Simulation summary

formula  system  method  remark  result
thermal ALD of RuSi using RuCl4 followed by SiH2Cl2 on Ru/Si-terminated CsCl-type RuSi(110)  doses: 10 Pa for 2 s then 100 Pa for 10 s, with 5 s purges  a mean-field microkinetic model on optB88-vdW//rev-vdW-DF2 (worse than guessing on published processes)  this model missed its lab check; growth from the precursor alone may be false; some by-products' volatility is assumed; self-limited growth, off the film's composition; the amount may depend on the film's assumed reach  net growth per cycle of ruthenium at a deposition temperature of 300 °C 12 atoms/nm²; net growth per cycle of silicon at a deposition temperature of 300 °C 19 atoms/nm²
thermal atomic layer deposition of Ru on Ru(0001) using [RuCl2(CO)3]2 and HCOOH  doses: 10 Pa for 2 s then 100 Pa for 10 s, with 5 s purges  a mean-field microkinetic model on r2SCAN+rVV10//rev-vdW-DF2 (worse than guessing on published processes)  this model missed its lab check; the model has no sink for the precursor's carbon, so any that stays limits growth; no growth of Ru; that may be false, as this functional puts deposition too far uphill; not yet steady  net growth per cycle of ruthenium at a deposition temperature of 200 °C 0.019 atoms/nm²